{"formula": "PuRh3 intermetallic", "sg": "Pm-3m", "case": "+3.6% biaxial strain in the (111) plane", "xc": "SG4", "lowest zone-center optical phonon frequency (negative if imaginary) [cm⁻¹]": 69.60}
{"formula": "Ta2MoO8 (tantalum molybdenum oxide)", "sg": "Cmm2", "case": "+1.6% biaxial strain in the (100) plane", "xc": "PBE0@PBE", "calculated Eg (direct) [eV]": 3.862}
{"formula": "Ca3HfSnO7 (calcium hafnium tin oxide)", "sg": "I4mm", "xc": "GW (G0W0@r2SCAN)", "calculated Eg (direct) [eV]": 5.409}
{"formula": "Ag5Al2", "sg": "I4/mmm", "case": "at 5 GPa", "xc": "r2SCAN", "volumetric mass density [g/cm³]": 8.883, "nearest-neighbor distance averaged over all atoms [Å]": 2.699, "smallest first-neighbour distance of aluminum [Å]": 2.675, "maximum first-shell Al–neighbour separation r_max [Å]": 2.686, "volumetric change [%]": -4.125}